DFT results

* SrAuAs [P63/mmc]: r2SCAN mean Bader basin volume (Sr) 18.9 Å³, mean Bader basin volume (Au) 27.9 Å³, mean Bader basin volume (As) 27.6 Å³
* C5H5CoN7O2 [P21/c]: r2SCAN+rVV10 field gradient Vzz (Co) -10.8 ×10²¹ V/m², field gradient's asymmetry (Co) 0.70, quadrupole coupling size (Co) 110 MHz, highest NQR line (Co) 22.3 MHz
* CrTiO4 [P2/c]: r2SCAN+U bulk over shear modulus 2.25, longitudinal sound speed 9.11 km/s, transverse sound speed 4.82 km/s, mean sound speed 5.38 km/s, Debye temperature 748 K, minimum lattice thermal conductivity 2.3 W/(m K)
* La2PtZn5 [Cmcm]: r2SCAN resistivity times mean free path along worst axis 35.6 ×10⁻¹⁶ Ω m²